{"formula": "AlI3 adsorbed on Al-terminated NiAl(100)", "xc": "detailed balance with unit sticking on r2SCAN+rVV10//rev-vdW-DF2", "remark": "the same calculation in rev-vdW-DF2 missed its lab check on binding energies; some starts fell apart, so it may be short-lived", "lg(k_des/s⁻¹) at T = 200 °C": -16.6, "lg(k_des/s⁻¹) at T = 300 °C": -10.9, "lg(k_des/s⁻¹) at T = 400 °C": -6.9}
{"formula": "c-C(CH₃)CH₂CH₂CH₂CH/Ir(100)", "xc": "detailed balance with unit sticking on rev-vdW-DF2", "remark": "this method missed its lab check on binding energies", "lg(k_des/s⁻¹) at T = 200 °C": -1.0, "lg(k_des/s⁻¹) at T = 300 °C": 2.4, "lg(k_des/s⁻¹) at T = 400 °C": 4.7}
{"formula": "NiCp(NO) adsorbed on Al-terminated Ni2Al3(10-11)", "xc": "detailed balance with unit sticking on r2SCAN+rVV10//rev-vdW-DF2", "remark": "the same calculation in rev-vdW-DF2 missed its lab check on binding energies; some starts fell apart, so it may be short-lived", "lg(k_des/s⁻¹) at T = 200 °C": -20.9, "lg(k_des/s⁻¹) at T = 300 °C": -14.2, "lg(k_des/s⁻¹) at T = 400 °C": -9.6}
{"formula": "SiBr3N(CH3)2 adsorbed on Si-terminated HfSi(210) (axes b < c < a)", "xc": "detailed balance with unit sticking on r2SCAN+rVV10//rev-vdW-DF2", "remark": "the same calculation in rev-vdW-DF2 missed its lab check on binding energies", "lg(k_des/s⁻¹) at T = 200 °C": 6.3, "lg(k_des/s⁻¹) at T = 300 °C": 8.2, "lg(k_des/s⁻¹) at T = 400 °C": 9.6}